According to r2SCAN, hexagonal LiTlCrO₄ in P6₃, hexagonal has a bulk modulus B of 32 GPa.